| formula | space group | theory | magnitude of CQ(Ru) [MHz] | highest Ru NQR frequency [MHz] |
|---|---|---|---|---|
| Mn2O12RuSr6 | C2/m | r²SCAN+U | 5.16 | 1.37 |